Computed values

According to PBEsol, TaRuN₂ (P6̄, hexagonal) has an enthalpy of formation of -0.32 eV/atom.

According to rev-vdW-DF2, MgCdGe2O4 (P4mm) has an enthalpy of formation of -1.38 eV/atom.

According to r2SCAN, InGa₃AsSb₃ (R3m, rhombohedral) (remark: doubtful: it includes the strain energy of another functional's geometry) has an enthalpy of formation of -0.24 eV/atom.

According to rev-vdW-DF2, Ge₂NbAsTe₅ (P3m1, trigonal) has an enthalpy of formation of -0.08 eV/atom.

According to PBE+D3(BJ), NiTe₂ (nickel ditelluride) (P6₃/mmc, hexagonal) has an enthalpy of formation of -0.14 eV/atom. In the lab, NiTe2 (P-3m1) shows a formation enthalpy of -21 kcal/mol, or -0.304 eV/atom (298 K).

At the PBE level, ordered Ge₀.₂₅Si₀.₇₅O₂ (C2, monoclinic) shows an enthalpy of formation of -2.29 eV/atom.

At the PET-OMAD-S (machine-learned potential) level, ZrPtSi2 (Pmc21) shows an enthalpy of formation of -0.68 eV/atom.

At the PBE+D3(BJ) level, α-SnO (P4/nmm) shows an enthalpy of formation of -1.34 eV/atom. When SnO (P4/nmm) is measured, the formation enthalpy is -280.7 kJ/mol (298 K).

According to PBE, ordered CdS₀.₅Se₀.₅ (R3̄m, rhombohedral) has an enthalpy of formation of -0.49 eV/atom.

At the PBE+U level, Ni2MoO6 (P42/mnm) shows an enthalpy of formation of -1.36 eV/atom.

According to PBE+U, W₂Fe₄O₉ (P3̄c1, trigonal) has an enthalpy of formation of -1.61 eV/atom.

At the PBE+D3(BJ) level, Na₂BeSiO₄ (Pc, monoclinic) shows an enthalpy of formation of -2.51 eV/atom.

According to SCAN, ordered Nb₀.₂₅Ta₀.₇₅Si (Pmmm, orthorhombic) (remark: doubtful: it includes the strain energy of another functional's geometry) has an enthalpy of formation of -0.22 eV/atom.

At the r2SCAN level, Sr₂RuSnO₆ (I4/m, tetragonal) (remark: not the ground state; doubtful: it includes the strain energy of another functional's geometry) shows an enthalpy of formation of -2.26 eV/atom.

At the r2SCAN level, BaPbSn₂O₆ (Cm, monoclinic) shows an enthalpy of formation of -2.05 eV/atom.

According to SevenNet-0 (machine-learned potential), Sn₂HfSiO₈ (P2, monoclinic) has an enthalpy of formation of -2.31 eV/atom.

According to r2SCAN, ordered Cd₀.₂Hg₀.₈Se (Imm2, orthorhombic) has an enthalpy of formation of -0.34 eV/atom.

At the WC level, ordered Hf₀.₅Zr₀.₅O₂ (R3̄m, rhombohedral) (remark: doubtful: it includes the strain energy of another functional's geometry) shows an enthalpy of formation of -3.51 eV/atom.

At the PET-OMAD-S (machine-learned potential) level, LaGaSe₃ (Imma, orthorhombic) shows an enthalpy of formation of -1.03 eV/atom.

According to rev-vdW-DF2, Ga₂PBr (R3m, rhombohedral) has an enthalpy of formation of -0.34 eV/atom.

At the AM05 level, SnGe₅Se₂Te₄ (Cm, monoclinic) (remark: doubtful: it includes the strain energy of another functional's geometry) shows an enthalpy of formation of -0.14 eV/atom.

According to PBEsol, WSiC₂ (P3m1, trigonal) has an enthalpy of formation of 0.23 eV/atom.

At the PBE level, Sc₃AlSi (Pm3̄m, cubic) shows an enthalpy of formation of -0.15 eV/atom.

According to PBEsol, Cs₂PbCuBr₆ (Fm3̄m, cubic) has an enthalpy of formation of -1.24 eV/atom.